Simulation summary

PBEsol predicts that zinc monoselenide(010) (space group Pmmn) (6.1 Å film) has an electron affinity of 3.8 eV. Measurements on ZnSe (F-43m) find an electron affinity of 4.09 eV (approximate value).

LDA gives Mg₃Au₂Zn₂(100) (space group Cmmm) (10.1 Å film) a calculated band-gap energy of 0.0 eV.

PBEsol predicts that La₃Zn₂CdGa₉ (space group F222) (remark: doubtful: it relaxed to a cell whose proportions differ from the given one's by over 8%) has a ΔEf of -0.5 eV per atom.

PET-MAD-S 1.6 (machine-learned potential) predicts that CaAuGa(110) (space group C2/m) (7.8 Å film) has a surface energy per unit area of 1.2 J/m^2.